DFT results

crystal	case	method	remark	result
TeO2F2 → TeOF2 + O (gas phase)	-	CCSD(T)//ωB97X-D3(BJ)	not checked against measurements	bond strength (BDE, 0 K) 2.01 eV
zinc-blende Si0.5Ge0.5	complex formed by a Si monovacancy and a F interstitial defect, alloy with ordered site occupancy, spin-only moment 2 μ_B at charge state -1, 1 μ_B at charge state -2	HSE06	the same atoms are lower as another defect; the spin is unsure; such energies were too low in their lab check	optical ionization energy (vertical) for electron detrapping from charge -2 0.23 eV; vertical emission energy for radiative hole capture at charge state -2 0.86 eV